2H-SnS2 (carriers: electrons) was studied in full matrix elements in PBEsol, on HSE06's bands, where its electron mobility μe (full matrix elements) equals 93 cm2/V·s.
PbSb2O6-type CaSb2O6 in #162 (carriers: electrons) was studied in full matrix elements in PBEsol, on HSE06's bands, where its electron mobility μe (full matrix elements) equals 92 cm2/V·s.
tetragonal ScAgBa2O4 in #123 was studied in full matrix elements in PBEsol, on HSE06's bands, where its electron mobility μe (full matrix elements) equals 10 cm2/V·s.
1T-HfS2 (carriers: electrons) was studied in full matrix elements in PBEsol, on HSE06's bands, where its electron mobility μe (full matrix elements) equals 39 cm2/V·s.